DFT results

At the LAK level, the calcium iridium germanide Ca3Ir4Ge4 (space group I-43m, cubic) (DFT-r2SCAN optimised crystal structure) shows a specific Sharvin conductance, (001) plane of 0.245 ×10¹⁵ S/m², a specific Sharvin conductance, (110) plane of 0.247 ×10¹⁵ S/m² and a specific Sharvin conductance, (111) plane of 0.249 ×10¹⁵ S/m². According to DFT-r2SCAN, eta2-AlCu (space group C2/m, monoclinic) (remark: not checked against measurements) has a specific Sharvin conductance, (111) plane of 0.631 ×10¹⁵ S/m² and an average Sharvin conductance per unit area over all plane orientations of 0.612 ×10¹⁵ S/m².